Within LDA, the V_S^0 defect (site 2 of 4) in CdS (#160) (Cd-rich case, periodic cell with 32 atoms) is found to have a ΔEf of 1.7 eV.
Cd3SSe2 (#186) was studied in LDA, where its computed direct band gap equals 0.380 eV.